formula; space group; system; functional; HSE06+G0W0 offset of the lowest empty d level above the conduction band minimum [eV]
CuCdO2; #14; start: HSE06; spin-polarised G0W0@HSE06; 1.66